Computed values

* amorphous InGaZnO4 quenched at 270 K/ps, O atom (of a hydroxyl; neighbours Ga at 2.00 Å (which has 4 O), Zn at 2.04 Å (4 O), Zn at 2.10 Å (4 O); H at 0.983 Å; 0.98 Å from the defect) at interstitial H (charge +1; as a hydroxyl; nearest metals Ga at 2.4 Å, Zn at 2.4 Å, Zn at 2.6 Å, Zn at 2.9 Å and Zn at 3.2 Å), spectrum broadened by 1 eV, photon energies calibrated using the experimental ZnO peak: LAK with a full core hole on r2SCAN geometries (remark: such values missed their lab check; a learned potential made the glass) photon energy at which the O K-edge absorption cross section first reaches 0.25 Mb 534.23 eV, O K-edge XAS intensity-weighted average energy (IWAE, 528–548 eV) 539.43 eV, energy position E_max of the only O K-edge XAS maximum 537.4 eV